## the reaction HCOOH* → HCO* + OH* on Mo(321) precovered with 1.2 C6H6 per nm², 1.67 nm² cell
rev-vdW-DF2 results
remark: this method missed its lab check on clean surfaces' barriers; any barrier to entering the layer is left out
Ea,app (from the gas-phase reactant): -1.58 eV